SrMgSi3 in I4mm by DFT-PBEsol => theoretical density 3.12 g/cm3, DOS(EF) 0.30 per eV per atom